| Compound | System | Method | Remark | Reaction energy from total electronic energies [eV] | Free energy change of the reaction at 200 °C, 1 bar of each gas [eV] | Free energy change of the reaction at 300 °C, 1 bar of each gas [eV] | Free energy change of the reaction at 400 °C, 1 bar of each gas [eV] |
|---|---|---|---|---|---|---|---|
| the reaction Ir(acac)(CO)2(g) + N2H4(g) → Ir(s) + 1/2 C2H4(g) + 2 HCN(g) + 4 CO(g) + 7/2 H2(g) | acac: acetylacetonate | rev-vdW-DF2 | this method missed its lab check, putting depositions too far uphill | 6.97 | 0.33 | -0.80 | -1.94 |
| reaction Rh(CH2CHCHCH2)Cp(g) + 47/2 O3(g) → Rh(s) + 9 CO2(g) + 47/2 O2(g) + 11/2 H2O(g) | - | rev-vdW-DF2 | this method missed its lab check, putting depositions too far uphill | -80.89 | -89.71 | -91.66 | -93.55 |
| reaction Ru(PhEt)(chd)(g) + 8 O2(g) → Ru(s) + C6H6(g) + 8 CO2(g) + 6 H2(g) | PhEt: ethylbenzene, chd: 1,3-cyclohexadiene | RPBE//rev-vdW-DF2 | this method missed its lab check, putting depositions too far uphill | -31.49 | -35.83 | -36.54 | -37.27 |
| reaction Mo(PhMe)2(g) + 28/3 O3(g) → Mo(s) + 14 CO2(g) + 8 H2(g) | - | r2SCAN+rVV10//rev-vdW-DF2 | this method missed its lab check, putting depositions too far uphill | -70.94 | -79.00 | -80.48 | -81.97 |
| reaction Ti(C6H6)2(g) + Si2Cl6(g) + 3 H2(g) → TiSi2(s) + 2 C6H6(g) + 6 HCl(g) | - | r2SCAN+rVV10//rev-vdW-DF2 | this method missed its lab check, putting depositions too far uphill | 3.11 | 1.02 | 0.58 | 0.16 |
| reaction 2 RuCp2(g) + 3 SiH2I2(g) → Ru2Si3(s) + 10 C2H2(g) + 3 H2(g) + 3 I2(g) | - | optB88-vdW//rev-vdW-DF2 | this method missed its lab check, putting depositions too far uphill | 21.19 | 12.09 | 10.40 | 8.69 |
| reaction 3 Ir(s) + SiH(CH3)3(g) → Ir3Si(s) + 1/2 C(s) + 5/2 CH4(g) | - | rev-vdW-DF2 | not checked against measurements | -1.83 | -2.56 | -2.71 | -2.85 |
| reaction 7 NiSi2(s) + Ni(CH2CHCH2)2(g) → 8 NiSi(s) + 6 SiC(s) + 5 H2(g) | - | rev-vdW-DF2 | this method missed its lab check, putting depositions too far uphill | -5.51 | -8.08 | -8.41 | -8.75 |